DFT results

At the DFT-HSE06 level, Li3Dy2HoSe6 [#12] (remark: 4f levels left out) shows a theoretical direct band gap of 2.96 eV.

At the DFT-r2SCAN level, Li2Sr3Zn2P4 [P-3m1] shows a heat of formation of -0.99 eV/atom.

According to r2SCAN+rVV10, K2TbErSe4 [P2/m] has a shortest Er–Se bond length of 2.85 Å, a shortest Tb–Se bond length of 2.88 Å and a shortest K–Se bond length of 3.25 Å.

At the DFT-r2SCAN level, Mn4Pt15Sn [P4/mmm] shows a 3d orbital population per Mn atom (occupied states) of 5.5, an occupied Mn 3d band center relative to the Fermi level of -2.84 eV, a 5d orbital population per Pt atom (occupied states) of 9.0, an occupied Pt 5d band center relative to the Fermi level of -3.43 eV, a 5s orbital population per Sn atom (occupied states) of 1.4 and an occupied Sn 5s band center relative to the Fermi level of -8.15 eV.